DFT results

| crystal | space group | method | result |
|---|---|---|---|
| Cu₂₄Al₇As(100) slab | Pm3̄m, #221 | DFT (r2SCAN) | γ_surf 1.59 J/m^2 |
| VP₂O₆ | C2/c, #15 | r2SCAN+U | largest atomic magnetic moment 2.25 μB; saturation magnetization 0.00 T; energy of the lowest non-ferromagnetic order relative to the ferromagnetic state -28 meV per magnetic atom |
| Nb₂Re(0001) slab | P3̄m1, #164 | DFT (r2SCAN) | γ_surf 2.74 J/m^2 |
| Er₂Pt₉Ga₃(110) slab | Cmcm, #63 | DFT (r2SCAN) | molecular CO₂ adsorption energy (DFT, r2SCAN) -0.84 eV |
| Tb(SH)3 | P63/m | hybrid DFT (HSE06) | crystal density 3.84 g/cm^3; signed distance to the hull of all other phases (positive above) 23 meV per atom |
| NiPd₄Pt₈Al | P4/mbm, #127 | DFT (r2SCAN) | calculated VBM–CBM gap 0.00 eV |
| Mn5Co6Al | Cmmm | DFT (r2SCAN) | average volume per atom 11.4 Å³ per atom |
| Bi₂NbO₅Cl | P1̄, #2 | r2SCAN+D4 | bulk modulus 66 GPa |